DFT results

crystal & symmetry & functional & magnetic moment per atom [μ_B/atom] \\
\hline
BeInAlSiS6 & P31 & r2SCAN & 0.00 \\
KBa2Be2(BC4O12)(CO3)2 & C2 & HSE06 & 0.00 \\